Computed values

[r²SCAN with HSE06 band edges] Ga3AlP4 (P-43m, #215), Co_Ga, chemically ordered alloy (remark: such peaks were too low in GaN; this method missed its lab check on levels): peak photon energy emitted if electron capture by the 0 charge state is radiative = 1.42 eV
[r²SCAN+rVV10 with HSE06 band edges] MgZnSe2 (P-4m2), Pb on Zn's site, an ordered alloy (remark: such peaks were too low in GaN): peak photon energy emitted if electron capture by the +1 charge state is radiative = 1.58 eV